Calculated properties

Q: What does PBEsol on r2SCAN+rVV10 geometries give for an isolated slab with 6 metal-atom layers built from bulk ferroelectric Pca21 Hf<sub>0.5</sub>Zr<sub>0.5</sub>O<sub>2</sub> in the (001) orientation (polar axis c, Hf and Zr in alternate planes, 1×2 cell, with 2 × (OH⁻ added on the positive face and H⁺ added on the negative face), doped with 1 La for Hf and 1 interstitial H per 53 Å² cell, dopants in the outermost cation layer at the polarization's positive face) (remark: not checked against measurements; sensitive to the arrangement of H)?
A: The ΔE<sub>vac</sub>(doped) − ΔE<sub>vac</sub>(undoped) with ΔE<sub>vac</sub> taken as positive minus negative polar face is -0.54 eV.